First-principles data

bare Al(111) surface, surface Al atom (bonded to 6 Al, and to C of the adsorbate; 0.6 Å above the adsorbate-free surface's top heavy atom) beside the adsorbed product of the step AlMe3 → AlMe2* + Me*, at a coverage of 0.91/nm² by r²SCAN+rVV10 (remark: the product may have lower forms) -> shortest bond length Al-Al 2.88 Å, longest bond length Al-Al 2.89 Å, bond length Al-C (to the adsorbate) 2.01 Å